First-principles data

[rev-vdW-DF2//r²SCAN+rVV10] a-SiO₂ with an OH site density of 4.1 sites/nm², reaction O-[C3H9Si]* + HfCp2Me2 → O-Hf(C5H5)2Me* + [C3H9Si]Me (HfCp2Me2 = bis(cyclopentadienyl)dimethylhafnium) at a full inhibitor layer of (dimethylamino)trimethylsilane (bound by SiMe3(NMe2) + H* → SiC3H9* + C2H7N; 2.8 per nm²), slab cell with a surface area of 1.45 nm² (remark: not checked against measurements; one patch of a glass that a learned potential made; the slab has a lower form): reaction energy from the separated reactants to the adsorbed products = 0.07 eV, ΔE_rxn (separated reactants → separated products) = -0.62 eV
[scalar-relativistic LDA] single gas-phase pair of neutral Co and Hf atoms, b = 0 trajectory on the lowest electronic state found, as a function of relative translational energy (remark: not checked against measurements; lacks spin-orbit coupling, which matters here): minimum internuclear distance at a collision energy of 1 eV = 1.498 Å, minimum internuclear distance at a collision energy of 3 eV = 1.460 Å, minimum internuclear distance at a collision energy of 10 eV = 1.369 Å, minimum internuclear distance at a collision energy of 30 eV = 1.230 Å, minimum internuclear distance at a collision energy of 100 eV = 1.030 Å